DFT results

We ran EAM (force field) on B2 MgAg (under biaxial strain of +1.5% in the (001) plane) (remark: without LO-TO splitting) and found that its highest-frequency Γ mode without LO–TO splitting is 240 1/cm.